According to r2SCAN, Si substituting for N (site 2 of 5) in In₃Ga₂N₅ in Cm (on 1 of 15 sublattice sites) has a net spin moment of the cell of 1.059 μB and a largest spin moment on one atom of 0.198 μB.

At the r2SCAN+D3(BJ) level, Ta substituting for In in InSb (on 1 of 16 sublattice sites) shows a net spin moment of the cell of 2 μB and a largest spin moment on one atom of 1.214 μB.